First-principles data

| compound | system | functional | remark | result |
|---|---|---|---|---|
| interstitial H near the interface of amorphous Al2O3 on amorphous InGaZnO4 | 0.5 Å into the amorphous InGaZnO4 from interface 1, bonded to 1 O at charge +1, bonded to 1 Ga + 1 Zn at charge -1 | TASK | one site in one model; one charge is only metastable; the same calculation in HSE06 missed its lab check | (+1/0) charge transition level above the VBM of amorphous InGaZnO4 5.41 eV; (+1/-1) charge transition level above the VBM of amorphous InGaZnO4 3.07 eV |
| dissociative (e,2e) reaction of gas-phase HCl leading to H⁺ and atomic Cl | - | PBE0-D3(BJ)//ωB97X-D3(BJ) | not checked against measurements | 0 K thermochemical limit for the reaction 17.94 eV |
| the aqueous cleavage of the Si-O bond of SiH2(OH)-OSiH3 (a cluster model of hydrogen silsesquioxane) by OH⁻ | 3 further explicit waters, etchant at 1 mol/L, associative path | ωB97M-V/SMD//B3LYP-D4 | this method missed its lab check; the change with temperature is unreliable | Δ‡G at 80 °C (greatest increase from the reactants or any preceding local minimum) 49.8 kJ/mol; log10 of the per-bond transition state theory rate in s⁻¹ at 80 °C in 1 M etchant 5.5 |
| bare W(110) surface | ordered monolayer of the phosphonic acid C4H11O3P (R-PO(OH)2 → RPO3H* + ½ H2, R = butyl), 4.04 molecules per nm², 2 per cell | rev-vdW-DF2 | not checked against measurements | grafting energy per molecule from the vapour onto the ungrafted surface (favourable when negative) -2.98 eV; SAM formation energy per area vs the unfunctionalized surface and gas-phase precursor (favorable when negative) -12.0 eV/nm²; work function of the surface without the monolayer 5.07 eV |
| gas-phase dissociative ionization e⁻ + Cu(NEtMe) → Cu⁺ + NEtMe + 2 e⁻ | - | ωB97M-V//ωB97X-D3(BJ) | not checked against measurements | 0 K thermochemical limit for the reaction 9.60 eV |
| AlClI3 adsorbed on Al/Sc-terminated Al3Sc(111) | - | rev-vdW-DF2 | some starts fell apart, so it may be short-lived | smallest bond length between I of the adsorbate and Sc of the surface 3.09 Å; Al–Cl bond distance in the adsorbate 2.11 Å; Al–I bond distance in the adsorbate 2.62 Å |
| amorphous indium-zinc oxide (1:3 In:Zn) | In atom (bonded to 6 O; 3.85 Å from the defect) at interstitial H (charge +1; as a hydroxyl; nearest metals Zn at 2.4 Å, Zn at 2.4 Å, Zn at 2.4 Å, In at 2.5 Å and In at 2.7 Å) | DFT (r2SCAN) | not checked against measurements; a learned potential made the glass; without the cell's charged background, about 0.2 eV higher per unit of positive charge; with the core hole its sign may differ | In 1s BE shift (initial state only) vs. mean In BE of the defect-free film -0.15 eV; In 1s BE shift (initial state only, same atom, defective minus pristine) 0.04 eV |
| Si–N bond cleavage in SiH2(NH2)-NHSiH3 (a cluster model of H-rich nitride or polysilazane) by HF2⁻ in aqueous solution | 3 further explicit waters, etchant at 1 mol/L, associative path | LC-ωPBE-D3(BJ)/SMD//B3LYP-D4 | this method missed its lab check; the change with temperature is unreliable; probably overstates the barrier, as another protonated group would leave first; ωB97M-V's Si-N barriers are far below those from measured etch rates | log10 of the per-bond transition state theory rate in s⁻¹ at 80 °C in 1 M etchant 5.9 |
| a-InGaZnO4 at a low density of 5.24 g/cm³ | Ga atom (bonded to 4 O; 2.78 Å from the defect) at an O vacancy holding one H (charge -1; as H on metal; the missing O was bonded to 2 In and 2 Zn; nearest metals In at 1.7 Å, Zn at 1.8 Å, In at 2.1 Å, Zn at 2.3 Å and Ga at 3.4 Å) | DFT (r2SCAN) | such values missed their lab check; a learned potential made the glass; it may ionize in a larger cell; metals trap two of the electrons, and in HSE06 such forms are almost never as stable as charge +1 | ⁷¹Ga quadrupole coupling C_Q (eQV_zz/h) 25.5 MHz; EFG asymmetry parameter η 0.86 |
| the B20 CoSi(001) / 2.6 O atoms per nm² / B20 CoSi(001) junction | listed from the bottom up, close-packed rows parallel | DFT (r2SCAN) | an idealized interface | Q_Bader/A of the O -4.3 e/nm² |
| bare Cu(100) surface | ordered monolayer of the thiol C4H10S (R-SH → RS* + ½ H2, R = butyl), 4.51 molecules per nm², 2 per cell | optB88-vdW on rev-vdW-DF2 geometries | not checked against measurements; noisy by about 0.05 eV | work function of the surface without the monolayer 4.83 eV |
| surface-bound CH on the mixed Co/Si-terminated (110) plane of CoSi2 | 1.21 nm² cell | r2SCAN+rVV10//rev-vdW-DF2 | not checked against measurements | E_f per adsorbate at 0.8 nm⁻² (average, referenced to CH4(g) and H2(g)) 0.97 eV; E_f per adsorbate at 2.5 nm⁻² (average, referenced to CH4(g) and H2(g)) 1.21 eV; E_f per adsorbate at 4.9 nm⁻² (average, referenced to CH4(g) and H2(g)) 1.28 eV |
| clean Si(001)-2×1 with a single C atom immediately beneath the site | reaction AsH3(g) → AsH2* + H* (dissociative adsorption) at the two atoms of one dimer (bare Si and bare Si), 2.36 nm² cell | HSE06-D3(BJ)//r2SCAN+rVV10 | not checked against measurements | adsorption energy before reaction (negative if bound) -1.05 eV; product energy referenced to the separated reactants -2.82 eV |
| dissociation of adsorbed SiH2Cl2 into adsorbed SiH2Cl and Cl on the Si/Ti-terminated Ti5Si3(0001) surface | - | optB88-vdW//rev-vdW-DF2 | the same calculation in rev-vdW-DF2 missed its lab check; the program warned about an electronic state; the barrier may be too low, as DFT didn't follow the whole path; it probably has a faster way to split | reaction barrier measured from the adsorbed reactant 0.05 eV; apparent activation barrier, referenced to the gas-phase reactant -2.55 eV |
| gas-phase reaction GaH2(NiPr2) → GaH2(NHiPr) + propene | - | ωB97M-V//PBE0-D3(BJ) | not checked against measurements | one-step enthalpy of the transition state relative to the reactants at 298 K 289.4 kJ/mol; Gibbs free energy of activation at 298 K and 1 bar (one step) 287 kJ/mol; Gibbs free energy of activation at 500 K and 1 bar (one step) 286 kJ/mol; Gibbs free energy of activation at 700 K and 1 bar (one step) 285 kJ/mol |
| one N atom on free-standing graphene with a six-atom hole (one ring) whose 6 rim atoms are replaced by N | where it lands | RPBE-D3(0) on r2SCAN+rVV10 geometries | - | magnetic moment from the integrated net spin density 1 μB |
| the reaction Al(CH3)2ClF* + TiF3* → Ti(CH3)F3* + Al(CH3)ClF* on Al-terminated γ-TiAl(110) | - | rev-vdW-DF2 | this method puts whole depositions too far uphill | surface reaction energy ΔE, each adsorbate in its own cell -0.68 eV |
| gas-phase reaction GaCl2(OtBu) → GaCl2(OH) + Me2C=CH2 | - | ωB97M(2)//PBE0-D3(BJ) | not checked against measurements | ΔrH(298 K) 65.0 kJ/mol |
| a-InGaZnO (In:Ga:Zn = 1:2:1) with one O atom replaced by N | at an O site originally bonded to Ga at 1.84 Å, Ga at 1.93 Å, In at 2.10 Å, Zn at 2.30 Å, Fermi level at the conduction band minimum, against ½N2 and ½O2 | DD-PBE0 | a learned potential made the glass; not checked against measurements, and a related check on crystals missed; a single hole may be bound too weakly; one site in one model | ΔE_f (charge 0) 4.68 eV |
| bare (110) face of NiAl | surface Al atom (bonded to 8 Ni and 6 Al, and to N of the adsorbate; 2.0 Å below the adsorbate-free surface's top heavy atom) beside adsorbed atomic N, coverage 1.08 per nm² | r2SCAN on r2SCAN+rVV10 geometries | a bond of the surface opens | ground-state Bader charge of Al 1.90 e; net Bader charge of the core-ionized aluminum atom, core-hole charge included 0.23 e |
| In-Ga-Zn oxide (amorphous, 2:1:1 metal atomic ratio) | H atom (of a hydroxyl; nearest O at 0.993 and 1.77 Å; its O has Zn at 2.01 Å (which has 4 O), In at 2.29 Å (6 O), In at 2.40 Å (5 O)) at interstitial H (charge +1; as a hydroxyl; nearest metals Zn at 2.3 Å, Zn at 2.3 Å, In at 2.6 Å, Ga at 2.8 Å and In at 3.0 Å) | DFT (r2SCAN) | such values missed their lab check, which had only other elements; a learned potential made the glass | quadrupolar coupling C_Q(²H) 0.214 MHz; EFG asymmetry parameter η 0.03 |
| alpha-quartz silica | F_O-B_Si complex, charge -1, spin 1/2, about C1 symmetry, nucleus: Si with 3 O at 1.65 Å, with the most spin | r2SCAN on HSE06 geometries | this charge is never the stable one; the isotropic part lacks core polarization | isotropic HFCC of ²⁹Si -1533 MHz; A_dip(²⁹Si) (A∥ = A_iso + 2A_dip) -54.7 MHz |
| free-standing (011) slab of monoclinic (P21/c) Hf0.5Zr0.5O2 with 8 cation layers | Hf and Zr in alternate planes, 2×1 cell, bare | r2SCAN+rVV10 | not checked against measurements; the k-mesh can miss a band edge | ionisation potential averaged over the two faces 6.29 eV; χ (mean of both faces) 2.09 eV; theoretical band gap (counting any surface states) 4.2 eV |
| In-Ga-Zn oxide (amorphous, 4:1:1 metal atomic ratio) | O atom (bonded to 2 In and 2 Zn; 3.64 Å from the defect) at an O vacancy holding two H (charge +2; as one H on metal and a hydroxyl; the missing O was bonded to 3 In and 1 Zn; nearest metals Zn at 1.9 Å, In at 2.1 Å, In at 2.2 Å, In at 2.4 Å and In at 3.6 Å) | HSE06 on r2SCAN geometries | such values missed their lab check; a learned potential made the glass | ¹⁷O quadrupolar coupling constant C_Q 2.30 MHz |